Simulation summary

Mg1 S2 Zn1(100) surface (space group Pmc2<sub>1</sub>, no. 26), MgS-terminated, with ZnS beneath, from the bulk band edges
functional: HSE06
E<sub>vac</sub> − E<sub>CBM</sub>: 2.7 eV

Mo2 O9 Sb1 Y1 (space group C2/c, no. 15), Zr-for-Y substitution (Zr<sub>Y</sub>), site 4e at 0 0.67 0.25, in the growth that favours it most
functional: r2SCAN with HSE06 band edges
remark: further charges may be stable
energy of formation for net charge +1 with the electron chemical potential at the VBM: -1.94 eV
energy of formation for net charge 0 with the electron chemical potential at the VBM: 1.06 eV

Na4CdU3N8 (space group R-3m), O on N's site, site 18h at 0.15 0.85 0.1
functional: r2SCAN with HSE06 band edges
unpaired electron count at charge +1: 0.00
unpaired electron count at charge 0: 1

Br1 I1 O2 U2 (space group P4mm, no. 99)
functional: r2SCAN+rVV10
hull distance: 6 meV atom⁻¹
E<sub>coh</sub>: 6.04 eV/atom
crystallographic density D<sub>x</sub>: 8.72 g/cm³
formation energy E<sub>f</sub> calculated with spin–orbit coupling (SOC): -2.555 eV/atom